Compound  Symmetry  Theory  Electron band mass [m_e]
La2NiOsO6  R-3  r2SCAN+U  2.30
SrAl2C2  P-3m1  r²SCAN  0.38
GaIrSe3  P21/m  r2SCAN+rVV10  1.10
BaBiSe3  C2/m  r2SCAN+rVV10  0.19
HfTe5  Cm  r2SCAN+rVV10  0.17
pyrochlore Gd2Zr2O7  -  r²SCAN  0.83
C3H6N4O3  C2/c  r2SCAN+rVV10  6.00
LiSb3O8  P2_1/c  r²SCAN  0.35
Sr2BiCu3O6  P4/mmm  r²SCAN  1.00
BaCaMgSbAs  Cmc21  r2SCAN+rVV10  0.35
La2CuSbS5  Ima2  r²SCAN  0.94
AgPbCl3  Cm  r2SCAN+rVV10  0.87
KTl2Co2F7  C2  r2SCAN+U  1.10
AcRuTlH6  P3m1  r²SCAN  1.00
C14H9F5N2O2  P2_1  r2SCAN+rVV10  9.90
C8H9FN6O  P-1  r2SCAN+rVV10  3.70